Simulation summary

r2SCAN0 gives calcite-type gallium borate in No. 167 a calculated least direct gap of 7.82 eV.
DFT (LDA) predicts that AlB2-type LuB2 in P6/mmm has a formation energy of -0.77 eV per atom.